Compound  Symmetry  Method  Result
YPd2Zn  P63/mmc  DFT-r2SCAN  CIELAB lightness 74; CIELAB a* (+ red, − green) 7; CIELAB b* (+ yellow, − blue) 4; colour coordinate C* (CIELAB) 9
orthorhombic BaLaAuSe₃  Cmcm  r2SCAN+rVV10  absolute value of eQV_zz/h at the lanthanum nucleus 16.5 MHz; highest La NQR frequency 3.50 MHz
rhombohedral Y₄ZnInAl₂  R3̄m  DFT-r2SCAN  mean atomic volume 24 A^3/atom
triclinic Co(SO₄)₂  P1  DFT-HSE06  largest unsigned sphere-projected magnetic moment among cobalt sites 3.08 μ_B; largest unsigned sphere-projected magnetic moment among oxygen sites 0.49 μ_B